* amorphous InGaZnO4, O atom (bonded to 2 In and 1 Zn; to 2 In, 1 Ga and 1 Zn without the defect; 2.57 Å from the defect) at an O vacancy holding one H (charge +1; as H on metal; the missing O was bonded to 1 In, 1 Ga and 2 Zn; nearest metals Ga at 1.9 Å, Zn at 2.3 Å, Zn at 2.4 Å, In at 2.5 Å and Zn at 3.2 Å): LAK on r2SCAN geometries (remark: such values missed their lab check; a learned potential made the glass) NQCC C_Q for ¹⁷O 3.30 MHz